First-principles data

AlN, Tc at the Al position (TcAl), charge -1, spin 5/2, about C3v symmetry, nucleus: Al with 4 N at 1.85 to 1.90 Å, 3.07 Å from the atom with the most spin, mean of 3 alike by PBEsol on HSE06 geometries -> aluminum-27 nuclear quadrupole coupling eQV_zz/h -3.63 MHz, net unpaired spin inside the atomic Voronoi polyhedron 0.028 electrons